Calculated properties

Formula; Symmetry; Case; Functional; Result
alpha-quartz SiO2; P3221; C on O's site next to interstitial H, charge +1, C1 symmetry, local vibrational mode: the only one, mainly a stretch of C-H; RPBE at r²SCAN's lattice; harmonic wavenumber 3098 cm-1
diamond cubic elemental silicon; Fd-3m, cubic; H_i–C_Si pair, charge -1, C3v symmetry, local vibrational mode: the 2nd highest of 4, a bend or wag of H across its bond to C, 2-fold degenerate; RPBE at r²SCAN's lattice; harmonic wavenumber (64-site cell, one k-point) 964 cm-1